Ti2Au (space group I4/mmm) was studied in PBEsol, where its computed VBM–CBM gap equals 0.0 eV.
the PdNi2P (001) surface (space group Cmcm) (film thickness 9.7 Å) was studied in HSE03, where its computed VBM–CBM gap equals 0.0 eV.
Within DSH, barium sulphide (space group P63/mmc) is found to have a computed VBM–CBM gap of 3.5 eV. Experimentally, BaS (Fm-3m) has a band gap of 3.78 eV.
the Mg8Ga (001) surface (space group I4/mmm) (film thickness 6.6 Å) was studied in HSE06, where its computed VBM–CBM gap equals 0.0 eV.
Within HISS, the (101) surface of SrB2C2 (space group I4/mcm) (8.9 Å film) is found to have a computed VBM–CBM gap of 1.4 eV.
Within PBEsol+SOC, a (0001)-cut slab of Au3Sb2 (ca. 8 Å thick, outermost gold exchanged for copper) is found to have a computed VBM–CBM gap of 0.0 eV.
In4Al5GaAs8Bi2 (space group C2) was studied in HSEsol, where its computed VBM–CBM gap equals 0.6 eV.
Within HSE06, a (001) film of Ir6NiGa5 (about 13 Å thick ({110} on the underlying cubic axes), with Al for the outermost Ga) is found to have a computed VBM–CBM gap of 0.0 eV.
Mn2GeI6 (space group P-31m) was studied in SCAN+rVV10 (remark: not the ground state), where its computed VBM–CBM gap equals 2.3 eV.
Within HSE06, Li3AgCd2Ge2Se6Te2 (space group P1) is found to have a computed VBM–CBM gap of 1.5 eV.
the GaAl2BP4 (11-20) surface (space group P3m1) (film thickness 3.7 Å) was studied in HSE03, where its computed VBM–CBM gap equals 1.9 eV.
IrCu8 (space group I4/mmm) was studied in vdW-DF2, where its computed VBM–CBM gap equals 0.0 eV.
The (010) surface of LiMgInO3 (space group Imm2) (8.6 Å film) was studied in HSEsol, where its computed VBM–CBM gap equals 3.7 eV.
Within r2SCAN, a (100)-cut slab of Zr2Nb (ca. 8 Å thick, outermost niobium exchanged for molybdenum) is found to have a computed VBM–CBM gap of 0.0 eV.
Cu2Au2In5Sn3 (space group Fmm2) was studied in HSE12s, where its computed VBM–CBM gap equals 0.0 eV.
Within HSEsol, the TiNb2 (100) surface (space group I4/mmm) (film thickness 11.4 Å) is found to have a computed VBM–CBM gap of 0.0 eV.
Within HSE06, the (101) surface of WPtAu (space group P4/nmm) (8.1 Å film) is found to have a computed VBM–CBM gap of 0.0 eV.
Within HSE06, the RbNbAsO5Cl (100) surface (space group P4/nmm) (film thickness 10.0 Å) is found to have a computed VBM–CBM gap of 4.6 eV.
Within PBEsol, the In4AlAs3Sb2 (11-20) surface (space group R3m) (film thickness 4.4 Å) is found to have a computed VBM–CBM gap of 1.4 eV.
SnGe5Se12 (space group C2) was studied in HSE06, where its computed VBM–CBM gap equals 2.4 eV.
CrTi2TaN4 (space group P2/m) was studied in HSE06, where its computed VBM–CBM gap equals 0.0 eV.
IrCoAl2 (space group P4/mmm) was studied in HSE06, where its computed VBM–CBM gap equals 0.0 eV.
Within HSE06+D3(BJ), TaSnSe4 (space group C2/m) is found to have a computed VBM–CBM gap of 0.0 eV.
The (010) surface of Ti2WCo3Ge3 (space group Amm2) (20.9 Å film) was studied in PBEsol, where its computed VBM–CBM gap equals 0.0 eV.
Within r2SCAN, the (100) surface of La4HfAs5 (space group I4) (14.1 Å film) is found to have a computed VBM–CBM gap of 0.0 eV.
KMnTe2 (space group I-4m2) was studied in HSE06, where its computed VBM–CBM gap equals 0.0 eV.
Within HSE06, the MoCrC (11-20) surface (space group P3m1) (film thickness 4.4 Å) is found to have a computed VBM–CBM gap of 0.0 eV.
Within PBEsol+SOC, Fe2RhAu (space group I4/mmm) is found to have a computed VBM–CBM gap of 0.0 eV.
Within LDA, the Mg3PdAl3Ge2 (10-10) surface (space group P-62m) (film thickness 5.8 Å) is found to have a computed VBM–CBM gap of 0.0 eV.
Within HSE06, Sc2Pd3Sn2 (space group R3m) is found to have a computed VBM–CBM gap of 0.0 eV.
Within HSE12s, YNiAu (space group P21/c) is found to have a computed VBM–CBM gap of 0.0 eV.
A (100)-cut slab of Fe10Si (ca. 10 Å thick, outermost iron exchanged for nickel) was studied in HSE06, where its computed VBM–CBM gap equals 0.0 eV.